| Formula | Symmetry | Functional | Result |
|---|---|---|---|
| Sn4Ti6Hf | R-3m | r²SCAN | bulk modulus 110 GPa |
| CuPd2W | R3m | r²SCAN | nearest neighbours (Pd–Cu) 2.65 Å; nearest neighbours (W–Pd) 2.72 Å |
| Ba2PCl | R-3m | r²SCAN+rVV10 | elastic constant (C11) 62.8 GPa; elastic constant (C12) 19.7 GPa; elastic constant (C13) 22.6 GPa; elastic constant (C33) 38.7 GPa; elastic constant (C44) 21.9 GPa; elastic constant (C14) 6.3 GPa |
| NaAg(NO2)2 | Fdd2 | r²SCAN | bulk modulus 26 GPa |
| NiMg7O8 | P4/mmm | r²SCAN+U | elastic constant (C11) 320 GPa; elastic constant (C12) 95.8 GPa; elastic constant (C13) 97.1 GPa; elastic constant (C33) 320 GPa; elastic constant (C44) 147 GPa; elastic constant (C66) 148 GPa |
| Rb2MnNp2S6 | C2/m | r²SCAN+rVV10 shifted to the HSE06 gap | refractive index at 589 nm (perpendicular to the ab plane) 2.15; refractive index at 589 nm (at 34° from b) 2.59; refractive index at 589 nm (at 34° from a) 2.79 |
| orthorhombic lanthanum gallate | Pnma | r²SCAN | electrons per atom (filled shells, Ga 4p) 0.7; band centre from the valence band top (filled shells, Ga 4p) -3.42 eV; electrons per atom (filled shells, O 2p) 4.9; band centre from the valence band top (filled shells, O 2p) -1.75 eV |
| ScLuCCl2 | P3m1 | r²SCAN+rVV10 | electron density of states mass 1.7 m_e; effective density of conduction states at 300 K 5.7e+19 per cm³; distance to the next conduction band 3.21 eV; hole mass 2.2 m_e; hole density of states mass 4.4 m_e; effective density of valence states at 300 K 2.3e+20 per cm³ |
| RbSnSeS2 | P-1 | HSE06 | theoretical band gap 2.17 eV |
| Pd3RhMg4 | R-3m | r²SCAN | bulk modulus 111 GPa |
| Mn2Ti7 | C2/m | r²SCAN | shear modulus 60.3 GPa; Young's modulus 158 GPa; Poisson ratio 0.31; density 5.33 g/cm³; hydrostatic bulk modulus 137 GPa; universal anisotropy index 0.59 |
| SnNi2Ba | R-3m | r²SCAN | resistivity times mean free path along worst axis 103 ×10⁻¹⁶ Ω m² |